Q: What does r²SCAN give for UWN4 (P4/mmm) (+0.5% biaxial strain in the (001) plane)?
A: The volume is 11 Å³/atom.

Q: What does PET-OMat-S (machine-learned potential) give for rhombohedral Co₅Pt₂Ni (R3m, No. 160)?
A: The lowest optical phonon at the zone centre (negative if imaginary) is 40.86 cm⁻¹.

Task: estimate the GGA-PBEsol result for NaScRuH6 (F-43m) (on the lattice of NaLaRuH6).
Answer: mean distance to the nearest neighbour 1.898 Å and mean distance from the Sc site to its 12 nearest neighbours 2.553 Å

Task: estimate the HISS result for tetragonal Ta₅WCo₄ (P4/mmm, No. 123).
Answer: volume 14 Å³/atom

Task: estimate the PBEsol+DMFT result for Mn2Co3Au3 (Pmmm).
Answer: largest lasting moment of a d shell in the paramagnet 3.673 μB and largest instantaneous moment of a d shell 3.800 μB

Q: What does GGA-PBEsol give for cubic NaNbO₃ (Pm3̄m, No. 221) (remark: doubtful)?
A: The hole mass (harmonic mean over directions) is 1.593 m_e.

Task: estimate the GGA-PBEsol result for orthorhombic NbRu₄Al₃ (Cmmm, No. 65) (biaxial ε_∥ = -1.6%, (100) plane).
Answer: density of states within about 0.2 eV of the Fermi level 0.456 states/eV per atom, energy relative to the unstrained cell 9.770 meV/atom and mean in-plane stress, positive in tension -7.232 GPa

Task: estimate the GGA-PBEsol result for rhombohedral Na₄LiI₅ (R3̄m, No. 166) (biaxial ε_∥ = +1%, (112̄0) plane).
Answer: hole mass (harmonic mean over directions) 0.836 m_e, energy relative to the unstrained cell 0.587 meV/atom and mean in-plane stress, positive in tension 0.312 GPa

Q: What does OFR2 give for monoclinic WAg₂Ni₂ (C2/m, No. 12) (remark: doubtful: it includes the strain energy of another functional's geometry)?
A: The energy of formation is 0.3 eV/atom.

Q: What does HSE give for tetragonal AgSbH₆ (P4/mmm, No. 123) (P4/mmm configuration, 67% heteroatomic pairs) (remark: doubtful: it includes the strain energy of another functional's geometry)?
A: The energy relative to the Fm-3m order is 45.24 meV/atom.

Task: estimate the r²SCAN result for CsPtF6 (R-3m) (-1% uniaxial strain along [1-100]) (remark: doubtful).
Answer: energy relative to the unstrained cell 0.288 meV/atom

Q: What does r²SCAN give for hexagonal LaAuSb (P6₃/mmc, No. 194)?
A: The energy of formation is -1.1 eV/atom.